Simulation summary

ilmenite SnMgO3
functional: G₀W₀@r2SCAN (with r2SCAN's spin-orbit coupling added)
computed difference between the direct and fundamental band gaps (G0W0+SOC): 0.21 eV

AlAuTe2 in Ibam, no. 72
functional: G₀W₀@r2SCAN (with r2SCAN's spin-orbit coupling added)
computed difference between the direct and fundamental band gaps (G0W0+SOC): 0.00 eV

chalcopyrite-type ZnSiP2
functional: G₀W₀@r2SCAN (with r2SCAN's spin-orbit coupling added)
computed difference between the direct and fundamental band gaps (G0W0+SOC): 0.00 eV